{"compound": "Ni", "system": "(111)-oriented surface", "method": "RPBE", "DFT-RPBE COOH adsorption energy [eV]": -0.49, "DFT-RPBE HCOO adsorption energy [eV]": -0.86, "RPBE adsorption energy difference (COOH minus HCOO) [eV]": 0.367}
{"compound": "orthorhombic LuFe4Ge2", "space_group": "Pnnm", "system": "(110)-oriented surface", "method": "RPBE", "DFT-RPBE COOH adsorption energy [eV]": -1.40, "DFT-RPBE HCOO adsorption energy [eV]": -3.05, "RPBE adsorption energy difference (COOH minus HCOO) [eV]": 1.644}
{"compound": "orthorhombic La2Ag5Al5", "space_group": "Pmmm", "method": "RPBE", "DFT-RPBE COOH adsorption energy [eV]": -1.40, "DFT-RPBE HCOO adsorption energy [eV]": -2.85, "RPBE adsorption energy difference (COOH minus HCOO) [eV]": 1.454}
{"compound": "trigonal Fe2Si", "space_group": "P-3m1", "system": "(11-20)-oriented surface, slab: large", "method": "RPBE", "DFT-RPBE COOH adsorption energy [eV]": -0.76, "DFT-RPBE HCOO adsorption energy [eV]": -1.21, "RPBE adsorption energy difference (COOH minus HCOO) [eV]": 0.455}
{"compound": "AgCr2Te4", "space_group": "Fd-3m", "system": "(100) surface, slab: large", "method": "RPBE", "DFT-RPBE COOH adsorption energy [eV]": 0.30, "DFT-RPBE HCOO adsorption energy [eV]": -0.59, "RPBE adsorption energy difference (COOH minus HCOO) [eV]": 0.89}
{"compound": "Ta2SiAs3", "space_group": "P-4m2", "system": "(001) surface, slab: large", "method": "RPBE", "DFT-RPBE COOH adsorption energy [eV]": 0.12}